According to r2SCAN, the bromine interstitial in TiSi₂ in Fddd, #70 (most stable configuration, Br on the site of a displaced Si atom, 5 Ti and 10 Si neighboring Br, host Si left off lattice positions) has an energy quantum of the softest of the three localised bromine vibrations with the host held fixed of 20 meV, a Br LVM energy (middle of 3 modes, fixed host) of 23 meV and a highest vibrational mode energy ħω of Br (host atoms fixed) of 24 meV.